First-principles data

Calculations on ordered Ta0.5Nb0.5W0.5Mo0.5 (No. 99) with DFT-PBEsol yield an orientation-averaged ρλ product of 7.066 10⁻¹⁶ Ω m², a resistivity–mean free path product in the basal plane of 6.936 10⁻¹⁶ Ω m², a (ρλ)_c of 7.342 10⁻¹⁶ Ω m², an isotropic Poisson ratio (VRH) of 0.344, an aggregate compressional wave velocity V_P of 5.084 km/s and a transverse sound velocity v_t of the polycrystalline aggregate of 2.476 km/s.
With DFT-PBEsol, we obtain for Ti2NiGa (P4/mmm) (on the lattice of Sc2NiGa) an orientation-averaged ρλ product of 11.95 10⁻¹⁶ Ω m², a resistivity–mean free path product in the basal plane of 10.76 10⁻¹⁶ Ω m² and a (ρλ)_c of 15.36 10⁻¹⁶ Ω m².
With DFT-PBEsol, we obtain for BaPtSn2 (No. 166) an orientation-averaged ρλ product of 19.89 10⁻¹⁶ Ω m², a resistivity–mean free path product in the basal plane of 16.27 10⁻¹⁶ Ω m², a (ρλ)_c of 35.87 10⁻¹⁶ Ω m², an isotropic Poisson ratio (VRH) of 0.297, an aggregate compressional wave velocity V_P of 3.396 km/s and a transverse sound velocity v_t of the polycrystalline aggregate of 1.826 km/s.
With DFT-PBEsol, we obtain for ZrWMo (No. 107) an orientation-averaged ρλ product of 8.443 10⁻¹⁶ Ω m², a resistivity–mean free path product in the basal plane of 6.835 10⁻¹⁶ Ω m², a (ρλ)_c of 15.95 10⁻¹⁶ Ω m², an isotropic Poisson ratio (VRH) of 0.304, an aggregate compressional wave velocity V_P of 5.190 km/s and a transverse sound velocity v_t of the polycrystalline aggregate of 2.756 km/s.
Calculations on WRh2Cu (No. 139) with DFT-PBEsol yield an orientation-averaged ρλ product of 10.13 10⁻¹⁶ Ω m², a resistivity–mean free path product in the basal plane of 12.52 10⁻¹⁶ Ω m², a (ρλ)_c of 7.331 10⁻¹⁶ Ω m², an isotropic Poisson ratio (VRH) of 0.320, an aggregate compressional wave velocity V_P of 5.634 km/s and a transverse sound velocity v_t of the polycrystalline aggregate of 2.902 km/s.
With DFT-PBEsol, we obtain for CaMgAu2 (No. 123) an orientation-averaged ρλ product of 9.846 10⁻¹⁶ Ω m², a resistivity–mean free path product in the basal plane of 10.77 10⁻¹⁶ Ω m², a (ρλ)_c of 8.401 10⁻¹⁶ Ω m², an isotropic Poisson ratio (VRH) of 0.330, an aggregate compressional wave velocity V_P of 3.369 km/s and a transverse sound velocity v_t of the polycrystalline aggregate of 1.699 km/s.
With DFT-PBEsol, we obtain for YTiP2 (R-3m) an orientation-averaged ρλ product of 13.79 10⁻¹⁶ Ω m², a resistivity–mean free path product in the basal plane of 14.94 10⁻¹⁶ Ω m², a (ρλ)_c of 11.94 10⁻¹⁶ Ω m², an isotropic Poisson ratio (VRH) of 0.245, an aggregate compressional wave velocity V_P of 6.823 km/s and a transverse sound velocity v_t of the polycrystalline aggregate of 3.966 km/s.
Calculations on Ba2SrIn (No. 99) with DFT-PBEsol yield an orientation-averaged ρλ product of 23.42 10⁻¹⁶ Ω m², a resistivity–mean free path product in the basal plane of 19.01 10⁻¹⁶ Ω m², a (ρλ)_c of 43.63 10⁻¹⁶ Ω m², an isotropic Poisson ratio (VRH) of 0.231, an aggregate compressional wave velocity V_P of 2.488 km/s and a transverse sound velocity v_t of the polycrystalline aggregate of 1.473 km/s.
With DFT-PBEsol, we obtain for HfZrAg2 (P4mm) an orientation-averaged ρλ product of 13.04 10⁻¹⁶ Ω m², a resistivity–mean free path product in the basal plane of 11.84 10⁻¹⁶ Ω m², a (ρλ)_c of 16.37 10⁻¹⁶ Ω m², an isotropic Poisson ratio (VRH) of 0.307, an aggregate compressional wave velocity V_P of 4.377 km/s and a transverse sound velocity v_t of the polycrystalline aggregate of 2.308 km/s.
Calculations on LaRhSi2 (No. 166) with DFT-PBEsol yield an orientation-averaged ρλ product of 19.83 10⁻¹⁶ Ω m², a resistivity–mean free path product in the basal plane of 17.17 10⁻¹⁶ Ω m², a (ρλ)_c of 28.72 10⁻¹⁶ Ω m², an isotropic Poisson ratio (VRH) of 0.330, an aggregate compressional wave velocity V_P of 5.381 km/s and a transverse sound velocity v_t of the polycrystalline aggregate of 2.711 km/s.
With DFT-PBEsol, we obtain for Ti2NbSb (No. 123) an orientation-averaged ρλ product of 12.46 10⁻¹⁶ Ω m², a resistivity–mean free path product in the basal plane of 13.80 10⁻¹⁶ Ω m², a (ρλ)_c of 10.42 10⁻¹⁶ Ω m², an isotropic Poisson ratio (VRH) of 0.279, an aggregate compressional wave velocity V_P of 5.694 km/s and a transverse sound velocity v_t of the polycrystalline aggregate of 3.153 km/s.
Calculations on Sc2SiTe (No. 160) with DFT-PBEsol yield an orientation-averaged ρλ product of 32.94 10⁻¹⁶ Ω m², a resistivity–mean free path product in the basal plane of 35.77 10⁻¹⁶ Ω m², a (ρλ)_c of 28.45 10⁻¹⁶ Ω m², an isotropic Poisson ratio (VRH) of 0.300, an aggregate compressional wave velocity V_P of 5.091 km/s and a transverse sound velocity v_t of the polycrystalline aggregate of 2.719 km/s.